Crystal; Symmetry; Case; Functional; Result
monoclinic HoCdMnScO6; P21; -; r²SCAN+U; "mass per unit volume 7.03 g/cm^3; E_hull (compound itself excluded from the hull) 11 meV/atom"
triclinic Zn3TeSe2O4; P1; -; r²SCAN+rVV10; "mass per unit volume 5.29 g/cm^3; E_hull (compound itself excluded from the hull) 57 meV/atom; cohesion energy 3.56 eV/atom"
tetragonal Sn2Ge; P42/ncm; -; DFT (r2SCAN); formation energy per atom 0.0 eV/atom
orthorhombic CdCoFe2V2O10; Pmn21; -; DFT (r2SCAN); "rigidity modulus 32 GPa; E-modulus 85 GPa"
triclinic Ag11Mg11Fe3AlO3F39; P1; -; DFT (r2SCAN); formation energy per atom -2.7 eV/atom
SnGeTe2; Pm; -; r²SCAN+rVV10; V/N 30 Å3/atom
hexagonal CoHfSnO6; P6322; -; r²SCAN+U+rVV10; net magnetic moment μ 0.0 μB per atom
hexagonal LaCuAl; P-62m; -; BEEF-vdW; formation energy per atom -0.4 eV/atom
Ti3Mn3Ge2Si; P-62m; double counting: fixed, bands: pbesol, kelvin: 600; PBEsol+DMFT at 600 K with a fixed double counting, paramagnetic; "paramagnetic DMFT band gap 0.0 eV; DMFT mass enhancement 3.06; γ per formula unit (DMFT) 81.9 mJ/(mol K²); DMFT persistent local moment 1.70 μ_B; DMFT instantaneous local magnetic moment 2.55 μ_B"
triclinic AlGe4; P-1; -; DFT (r2SCAN); formation energy per atom 0.1 eV/atom
trigonal ScRuN; P3; -; DFT (r2SCAN); "mass per unit volume 7.24 g/cm^3; E_hull (compound itself excluded from the hull) 124 meV/atom; cohesion energy 6.37 eV/atom; electronic DOS g(EF) 0.34 per eV per atom"
rhombohedral Ni2Rh2O5; R-3m; -; r²SCAN+U; net magnetic moment μ 0.0 μB per atom
rhombohedral BiCrO3; R3c; -; DFT (r2SCAN); formation energy per atom -1.8 eV/atom
monoclinic La2MnIrN4; C2/m; -; DFT (r2SCAN); V/N 14 Å3/atom
wurtzite-stannite Cu2CdGeS4; Pmn21; -; DFT (r2SCAN); net magnetic moment μ 0.0 μB per atom
orthorhombic TaNb3Be4B4 (1 1 2) surface; Pmm2; -; DFT (r2SCAN); surface energy σ 3.4 J m⁻²